At the r²SCAN with HSE06 band edges level, Ge on Sb's site in half-Heusler ScNiSb (space group F-43m) (in the growth that favours it most) shows a ΔEf(q = 0) with the Fermi energy at the VBM of 0.26 eV and a ΔEf(q = -1) with the Fermi energy at the VBM of 0.28 eV. At the r²SCAN with HSE06 band edges level, H in an interstitial position in AlO3Si (space group P-31m, #162) (in the growth that favours it most) shows a ΔEf(q = +1) with the Fermi energy at the VBM of -0.75 eV, a ΔEf(q = 0) with the Fermi energy at the VBM of 3.24 eV, a ΔEf(q = -1) with the Fermi energy at the VBM of 6.61 eV, a ΔEf(q = -2) with the Fermi energy at the VBM of 13.44 eV and a ΔEf(q = -3) with the Fermi energy at the VBM of 20.65 eV.